Simulation summary

At the DFT (PBEsol) level, W/Mo(211) (single adatom) (remark: the same calculation in r2SCAN+rVV10 missed its lab check on barriers; the adatom is metastable, as it's lower once it enters or rearranges the surface) shows a ΔE_hop, easy direction of 0.664 eV, an activation energy for adatom hopping in the second easiest direction of 2.745 eV and an exchange diffusion barrier with a surface atom of 1.215 eV.
At the HSE06//r2SCAN+rVV10 level, a single In adatom on monolayer 1T-SnS2 (remark: the same calculation in r2SCAN+rVV10 missed its lab check on barriers; the program warned about an electronic state; may depend on the cell and k-mesh) shows a ΔE_hop, easy direction of 0.105 eV.
According to DFT (PBEsol), an individual manganese atom adsorbed on the (111) surface of silver under an equibiaxial compressive strain of 1.5% (remark: not checked against measurements) has a ΔE_hop, easy direction of 0.050 eV.
At the r2SCAN+rVV10 level, a single O atom adsorbed on clean RuAl(110) (remark: this method missed its lab check on barriers; the slab's magnetism may be an artefact) shows a ΔE_hop, easy direction of 0.746 eV.
At the DFT (PBEsol) level, an Al self-adatom on Al(111) with 25 at.% W in the outermost layer (remark: not checked against measurements; the added element's arrangement is assumed) shows a ΔE_hop, easy direction of 0.669 eV and an exchange diffusion barrier with a surface atom of 0.043 eV.
At the DFT (PBEsol) level, Ti/Ru(10-10) (single adatom) (remark: the same calculation in r2SCAN+rVV10 missed its lab check on barriers) shows a ΔE_hop, easy direction of 0.100 eV and an activation energy for adatom hopping in the second easiest direction of 0.960 eV.
At the DFT (PBEsol) level, Os/Pt(100) (single adatom) (remark: the same calculation in r2SCAN+rVV10 missed its lab check on barriers; the adatom is metastable, as it's lower once it enters or rearranges the surface) shows a ΔE_hop, easy direction of 1.689 eV and an exchange diffusion barrier with a surface atom of 0.068 eV.
According to DFT (PBEsol), one Al atom adsorbed on the Ti(0001) slab with an applied equibiaxial tensile strain of 3% (remark: not checked against measurements; the program warned about an electronic state) has a ΔE_hop, easy direction of 0.076 eV.